formula, case, functional, remark, isotropic ⁶⁹Ga hyperfine coupling [MHz], principal ⁶⁹Ga hyperfine value (smallest in size) [MHz], principal ⁶⁹Ga hyperfine value (middle in size) [MHz], principal ⁶⁹Ga hyperfine value (largest in size) [MHz]
amorphous Ga2O3, "Ga atom (neighbours O at 1.77, 1.87, 1.88 and 1.89 Å; nearest metal Ga at 2.79 Å; 7.16 Å from the defect) at an O vacancy holding one H (charge 0; as H on metal; the missing O was bonded to 3 Ga; nearest metals Ga at 2.0 Å, Ga at 2.1 Å, Ga at 2.1 Å, Ga at 3.0 Å and Ga at 3.2 Å)", r2SCAN meta-GGA, not checked against measurements; a learned potential made the glass; this method's Ga and In couplings were 30 to 70% too small in two measured radicals; the isotropic part lacks core polarization; this form is never the stable one in HSE06, 43.0, 41.2, 41.6, 46.3